Simulation summary

Compound; Space group; Case; Theory; Result
NiSbAs; Pmn21; -; r2SCAN; "density 7.61 g/cm³; energy above competing phases 11 meV/atom; cohesive energy 3.58 eV/atom; states at Fermi level 0.43 per eV per atom"
ScGeTe; P4/nmm; without spin polarization; r2SCAN; "density 6.09 g/cm³; cohesive energy 4.25 eV/atom; states at Fermi level 0.47 per eV per atom"
Ca2Zn2GeN4; R-3m; -; r2SCAN; "density 5.28 g/cm³; energy above competing phases 198 meV/atom; cohesive energy 3.81 eV/atom"
LiAlSiC2; P3m1; -; r2SCAN; "density 2.67 g/cm³; cohesive energy 5.12 eV/atom"